Computed values

Formula; Space group; Method; Result
ZnGa₅Al₆; C2/m; DFT-r2SCAN; "Bader volume averaged over Zn sites 16.0 Å3; Bader volume averaged over Ga sites 18.5 Å3; Bader volume averaged over Al sites 14.5 Å3"
Sr₂Ni₅Cu₅; Pmmm; DFT-r2SCAN; "Bader volume averaged over Sr sites 16.7 Å3; Bader volume averaged over Ni sites 14.0 Å3; Bader volume averaged over Cu sites 14.7 Å3"
K₂PtCl₆; I4/m; r2SCAN+rVV10; "Bader volume averaged over K sites 21.0 Å3; Bader volume averaged over Pt sites 14.1 Å3; Bader volume averaged over Cl sites 28.2 Å3"
Sc5Ir4Pd; P4/mmm; DFT-r2SCAN; "Bader volume averaged over Sc sites 9.7 Å3; Bader volume averaged over Ir sites 24.0 Å3; Bader volume averaged over Pd sites 23.5 Å3"